- YZnAl (P6₃/mmc, hexagonal): DFT (r2SCAN) theoretical density 4.85 g/cm^3, signed distance to the hull of all other phases (positive above) 9 meV atom⁻¹, DOS at the Fermi level 0.55 per eV per atom
- ScNi₂Si₂ (I4/mmm, tetragonal): DFT (r2SCAN) theoretical density 5.29 g/cm^3, signed distance to the hull of all other phases (positive above) -36 meV atom⁻¹, cohesive energy Ec 5.34 eV/atom, DOS at the Fermi level 0.68 per eV per atom